Computed values

- Nd$_3$TaO$_7$ [#20], temperature: 300: r2SCAN r2SCAN BTE lattice thermal conductivity along c at room temperature 4.21 W m⁻¹ K⁻¹
- ordered Cs$_{0.5}$Rb$_{0.5}$PdTe$_2$ [#20], temperature: 300: r2SCAN+rVV10 r2SCAN BTE lattice thermal conductivity along c at room temperature 0.32 W m⁻¹ K⁻¹
- rock-salt lead polonide, temperature: 300: r2SCAN+rVV10 r2SCAN BTE lattice thermal conductivity along c at room temperature 1.77 W m⁻¹ K⁻¹
- Sm2VO4(PO4) [Pc], temperature: 300: r2SCAN r2SCAN BTE lattice thermal conductivity along c at room temperature 2.41 W m⁻¹ K⁻¹
- Sm$_3$Ga$_5$SiO$_{14}$ [#143], temperature: 300: r2SCAN r2SCAN BTE lattice thermal conductivity along c at room temperature 1.73 W m⁻¹ K⁻¹
- wolframite-type ScNbO4 [P2/c], temperature: 300: r2SCAN r2SCAN BTE lattice thermal conductivity along c at room temperature 10.80 W m⁻¹ K⁻¹
- RaPdPtO4 [Pnma], temperature: 300: r2SCAN r2SCAN BTE lattice thermal conductivity along c at room temperature 6.81 W m⁻¹ K⁻¹
- Cs$_2$PoO$_3$ [#14], temperature: 300: r2SCAN r2SCAN BTE lattice thermal conductivity along c at room temperature 0.72 W m⁻¹ K⁻¹
- β-magnesium hydride [#205], temperature: 300: r2SCAN r2SCAN BTE lattice thermal conductivity along c at room temperature 11.72 W m⁻¹ K⁻¹
- Cs3NaTiO4 [Pnma], temperature: 300: r2SCAN r2SCAN BTE lattice thermal conductivity along c at room temperature 0.58 W m⁻¹ K⁻¹
- TmPtOS2Cl [P-3m1], temperature: 300: r2SCAN+rVV10 r2SCAN BTE lattice thermal conductivity along c at room temperature 0.53 W m⁻¹ K⁻¹
- FeAsTe [P21/c], temperature: 300: r2SCAN r2SCAN BTE lattice thermal conductivity along c at room temperature 18.62 W m⁻¹ K⁻¹
- SrGa4As4 [P-3m1], temperature: 300, grain: 50: r2SCAN r2SCAN BTE lattice thermal conductivity along c at room temperature 9.10 W m⁻¹ K⁻¹, fraction of bulk lattice thermal conductivity retained at a grain size of 50 nm at room temperature (r2SCAN) 49 %
- α-BeH2 [Ibam], temperature: 300: r2SCAN r2SCAN BTE lattice thermal conductivity along c at room temperature 18.69 W m⁻¹ K⁻¹
- zircon-type lanthanum vanadate, temperature: 300: r2SCAN r2SCAN BTE lattice thermal conductivity along c at room temperature 10.05 W m⁻¹ K⁻¹